PBEsol predicts that Co10NiCu intermetallic (No. 156) has a lattice constant a of 2.457 Å and a lattice constant c of 23.98 Å.

r2SCAN predicts that Mo on the vanadium site in vanadium iron aluminum silicide (VFe4AlSi2) (No. 166) (substituted fraction x = 1/4) has a lattice constant a of 3.939 Å, a lattice constant c of 19.33 Å, a mean distance from the doped site to its 8 nearest neighbours of 2.425 Å and a change in volume per atom of 1.347 %.

r2SCAN predicts that Ag6GaAl (P4/mmm) has a lattice constant a of 4.059 Å and a lattice constant c of 8.147 Å.

r2SCAN predicts that Cd4ZnTe5 (Cm) has a lattice constant a of 15.16 Å, a lattice constant b of 4.564 Å and a lattice constant c of 11.21 Å.

r2SCAN predicts that Pd substituting for Ru (site 7 of 9) in Ru9Ir7 (P3m1) (3.7% Pd) has a lattice constant a of 2.716 Å, a lattice constant c of 34.67 Å, a mean distance from the doped site to its 12 nearest neighbours of 2.705 Å and a change in volume per atom of 0.187 %.

r2SCAN predicts that gallium nitride (GaN) (No. 136) has a lattice constant a of 5.468 Å and a lattice constant c of 3.183 Å.

r2SCAN gives V2Ru intermetallic (No. 139) a lattice constant a of 2.960 Å and a lattice constant c of 9.032 Å.

HSE06 gives Ni on the vanadium site in B-V2O5 (No. 15) (substituted fraction x = 1/8) a lattice constant a of 11.76 Å, a lattice constant b of 4.649 Å, a lattice constant c of 5.281 Å, a mean distance from the doped site to its 3 nearest neighbours of 1.838 Å and a change in volume per atom of -2.046 %.